Computed values

Ga4AlAs5 (Cm) by PBEsol => volume 23.0 Å³ per atom